DFT results

At the DFT-r2SCAN level, MgYSiO₄F [C2/c] shows a crystal density of 4.16 g/cc, an E_hull (compound itself excluded from the hull) of 5 meV atom⁻¹ and a crystal binding energy relative to isolated atoms of 6.36 eV/atom. According to DFT-r2SCAN, antimony trioxide [R3̄c] has a crystal density of 6.12 g/cc and a crystal binding energy relative to isolated atoms of 3.93 eV/atom. Experiment gives Sb2O3 (phase not stated) a cohesive energy of 4.14 eV per atom (heats of formation). Experiment gives Sb2O3 (valentinite, Pccn) a density of 5.76 g/cm³ (printed as specific gravity). At the DFT-r2SCAN level, Zr4ON3 [R-3m] shows a crystal density of 7.27 g/cc, a crystal binding energy relative to isolated atoms of 7.09 eV/atom and a DOS at EF of 0.339 per eV per atom. At the DFT-HSE06 level, Ti₇Ge₁₆O₄₈Te [P1] shows a crystal density of 4.20 g/cc. At the r2SCAN+rVV10 level, DySCl [Pmmn] shows a crystal density of 4.84 g/cc and an E_hull (compound itself excluded from the hull) of 20 meV atom⁻¹. At the DFT-r2SCAN level, KNaNiP2 [Fmmm] shows a crystal density of 2.95 g/cc, an E_hull (compound itself excluded from the hull) of 246 meV atom⁻¹, a crystal binding energy relative to isolated atoms of 2.99 eV/atom and a DOS at EF of 0.51 per eV per atom. According to rev-vdW-DF2, RhPt₃Se₄I₂F₂ [P1] has a crystal density of 7.40 g/cc, an E_hull (compound itself excluded from the hull) of 81 meV atom⁻¹ and a DOS at EF of 0.23 per eV per atom. According to r2SCAN+rVV10, AuHg₂CsSi₂Te₆ [P2/c] has a crystal density of 6.01 g/cc and a crystal binding energy relative to isolated atoms of 2.80 eV/atom. According to DFT-r2SCAN, HgAg₃ [Amm2] has a crystal density of 11.89 g/cc, an E_hull (compound itself excluded from the hull) of 17 meV atom⁻¹, a crystal binding energy relative to isolated atoms of 2.25 eV/atom and a DOS at EF of 0.27 per eV per atom. In experiments on HgAg3 (luanheite), the density is 12.57 g/cm³ (from X-ray cell). At the DFT-r2SCAN level, CoLuSi [Pnma] shows a crystal density of 9.24 g/cc, an E_hull (compound itself excluded from the hull) of -25 meV atom⁻¹, a crystal binding energy relative to isolated atoms of 5.29 eV/atom and a DOS at EF of 0.58 per eV per atom. According to DFT-r2SCAN, Al₉Ir₂Ba [P6/mmm] has a crystal density of 5.45 g/cc, a crystal binding energy relative to isolated atoms of 4.68 eV/atom and a DOS at EF of 0.125 per eV per atom. At the DFT-r2SCAN level, ScNdCaO₄ [Pnma] shows a crystal density of 5.18 g/cc and an E_hull (compound itself excluded from the hull) of 52 meV atom⁻¹. At the DFT-r2SCAN level, Al₂Ir₂Ca [I4/mmm] shows a crystal density of 8.77 g/cc, an E_hull (compound itself excluded from the hull) of 58 meV atom⁻¹, a crystal binding energy relative to isolated atoms of 5.51 eV/atom and a DOS at EF of 0.35 per eV per atom. At the DFT-r2SCAN level, Pd₆WY [P4/mmm] shows a crystal density of 11.81 g/cc, an E_hull (compound itself excluded from the hull) of 107 meV atom⁻¹, a crystal binding energy relative to isolated atoms of 4.97 eV/atom and a DOS at EF of 0.43 per eV per atom. According to r2SCAN+U, cuprous chromite [R3̄m] has a crystal density of 5.62 g/cc and an E_hull (compound itself excluded from the hull) of -50 meV atom⁻¹. At the r2SCAN+rVV10 level, W₉Se₆S₁₁ [C2/m] shows a crystal density of 8.16 g/cc, an E_hull (compound itself excluded from the hull) of 74 meV atom⁻¹ and a crystal binding energy relative to isolated atoms of 5.55 eV/atom. At the r2SCAN+U level, Ni₁₅O₁₆ [I4/mmm] shows a crystal density of 6.54 g/cc and an E_hull (compound itself excluded from the hull) of 25 meV atom⁻¹. According to DFT-r2SCAN, SrNaSiTe₃ [C2/m] has a crystal density of 4.10 g/cc, an E_hull (compound itself excluded from the hull) of 15 meV atom⁻¹ and a crystal binding energy relative to isolated atoms of 3.43 eV/atom. At the DFT-r2SCAN level, AlInMgSiO₆ [R3] shows a crystal density of 5.20 g/cc, an E_hull (compound itself excluded from the hull) of 151 meV atom⁻¹ and a crystal binding energy relative to isolated atoms of 5.62 eV/atom. According to r2SCAN+rVV10, ordered Cs₀.₅K₀.₅Au [Pmmn] has a crystal density of 6.80 g/cc, an E_hull (compound itself excluded from the hull) of 16 meV atom⁻¹ and a crystal binding energy relative to isolated atoms of 2.62 eV/atom. At the r2SCAN+rVV10 level, Sc₃KO₅ [Pnma] shows a crystal density of 3.45 g/cc, an E_hull (compound itself excluded from the hull) of 28 meV atom⁻¹ and a crystal binding energy relative to isolated atoms of 6.61 eV/atom. According to DFT-r2SCAN, NaAlTe2 [I4/mcm] has a crystal density of 4.31 g/cc, an E_hull (compound itself excluded from the hull) of 12 meV atom⁻¹ and a crystal binding energy relative to isolated atoms of 3.13 eV/atom. According to r2SCAN+rVV10, Mn₂BaSb₂ [I4/mmm] has a crystal density of 5.89 g/cc, an E_hull (compound itself excluded from the hull) of -83 meV atom⁻¹ and a crystal binding energy relative to isolated atoms of 3.68 eV/atom. At the DFT-r2SCAN level, potassium hydroxide [P2₁/c] shows a crystal density of 2.29 g/cc, an E_hull (compound itself excluded from the hull) of -184 meV atom⁻¹ and a crystal binding energy relative to isolated atoms of 3.45 eV/atom. In experiments on KOH (P21/m), the cohesive energy is 980.82 kJ/mol (enthalpy of atomisation at 298.15 K). In experiments on KOH (α, P21/m), the density is 2.12 g/cm³ (298 K). At the DFT-PBEsol level, ThPd₅AgLaS₈ [Pmm2] shows a crystal density of 6.95 g/cc and a DOS at EF of 0.35 per eV per atom. At the DFT-r2SCAN level, Ga₈Pd₃Tb₃ [Cmcm] shows a crystal density of 8.80 g/cc, an E_hull (compound itself excluded from the hull) of 25 meV atom⁻¹ and a DOS at EF of 0.27 per eV per atom. According to DFT-r2SCAN, Au₈Ta₉C₆ [P3̄] has a crystal density of 16.28 g/cc, an E_hull (compound itself excluded from the hull) of 103 meV atom⁻¹, a crystal binding energy relative to isolated atoms of 6.65 eV/atom and a DOS at EF of 0.52 per eV per atom. According to DFT-r2SCAN, ordered CdSn₀.₅Si₀.₅P₂ [I4̄] has a crystal density of 4.41 g/cc, an E_hull (compound itself excluded from the hull) of 4 meV atom⁻¹ and a crystal binding energy relative to isolated atoms of 3.18 eV/atom. At the r2SCAN+rVV10 level, In8Al4SbAs11 [Pm] shows a crystal density of 5.12 g/cc, an E_hull (compound itself excluded from the hull) of 19 meV atom⁻¹ and a crystal binding energy relative to isolated atoms of 3.44 eV/atom. According to DFT-r2SCAN, Ta₃Ga₃Pb₂Ba₄O₁₈ [Imm2] has a crystal density of 8.58 g/cc, an E_hull (compound itself excluded from the hull) of 24 meV atom⁻¹ and a crystal binding energy relative to isolated atoms of 5.96 eV/atom. According to r2SCAN+rVV10, samarium metaphosphate [C222₁] has a crystal density of 3.82 g/cc and an E_hull (compound itself excluded from the hull) of -8 meV atom⁻¹. At the DFT-PBEsol level, V2CP2 [P63/mmc] shows a crystal density of 4.87 g/cc, an E_hull (compound itself excluded from the hull) of 174 meV atom⁻¹ and a DOS at EF of 0.24 per eV per atom.